Computed values

r²SCAN gives KNOF2 in Pnma a total (electronic + ionic) dielectric constant of 5.7.
r2SCAN and r2SCAN+rVV10 predicts that AgAl5Se8 in P-42m has a total (electronic + ionic) dielectric constant of 8.1.
r²SCAN gives CaTiTeO6 in P312 a total (electronic + ionic) dielectric constant of 13.7.
r²SCAN gives AgIn2F7 (silver indium fluoride) in R-3m a total (electronic + ionic) dielectric constant of 9.3.
r²SCAN predicts that Sm2Ti2O5S2 in I4/mmm has a total (electronic + ionic) dielectric constant of 47.6.
PBEsol+U predicts that LaIrSbO6 in P312 has a total (electronic + ionic) dielectric constant of 15.6.
r²SCAN predicts that monoclinic Y2WO6 has a total (electronic + ionic) dielectric constant of 19.9.
r²SCAN predicts that Zr2Pt2GaSb in I-42d has a total (electronic + ionic) dielectric constant of 20.2.
r²SCAN gives BaBr2F8 in I-4 a total (electronic + ionic) dielectric constant of 8.9.
r2SCAN and HSE06 gives Ba2CuWO6 in I4/mmm a total (electronic + ionic) dielectric constant of 23.0.
r²SCAN gives ordered Hf0.875Ti0.125O2 in P1 a total (electronic + ionic) dielectric constant of 26.1.
r²SCAN predicts that B6O in Cmcm has a total (electronic + ionic) dielectric constant of 6.3.
r²SCAN gives HgBeSe2 (mercury beryllium selenide) in P-4m2 a total (electronic + ionic) dielectric constant of 17.2.
In the lab, Y2O3 (Ia-3) shows a static permittivity of 15 (approximate value). r²SCAN gives Y2O3 (yttrium oxide) in R-3c a total (electronic + ionic) dielectric constant of 15.0.
r²SCAN gives alpha-Li3Sb a total (electronic + ionic) dielectric constant of 11.5.
r²SCAN gives K3BiO3 (potassium bismuth oxide) in I-43m a total (electronic + ionic) dielectric constant of 6.7.
r2SCAN+U and HSE06 predicts that BiCrO3 in C2/c has a total (electronic + ionic) dielectric constant of 38.0.
r2SCAN and r2SCAN+rVV10 predicts that Ag2HgGeTe2S2 in C2 has a total (electronic + ionic) dielectric constant of 16.0.
r²SCAN gives PrBi2O4Br in P4/mmm a total (electronic + ionic) dielectric constant of 30.6.
r²SCAN predicts that chalcopyrite In0.5Ga0.5P has a total (electronic + ionic) dielectric constant of 12.2.
r2SCAN and r2SCAN+rVV10 gives Sr(HSeO3)2 in P-1 a total (electronic + ionic) dielectric constant of 6.8.
r²SCAN gives LaSi3N5 in P212121 a total (electronic + ionic) dielectric constant of 14.5.
Measurements on MnSiO3 (rhodonite, P-1) find a static permittivity of 7.1. r2SCAN+U and HSE06 gives MnSiO3 in P21/c a total (electronic + ionic) dielectric constant of 8.5.
r²SCAN gives Zn7P10 in Fdd2 a total (electronic + ionic) dielectric constant of 18.7.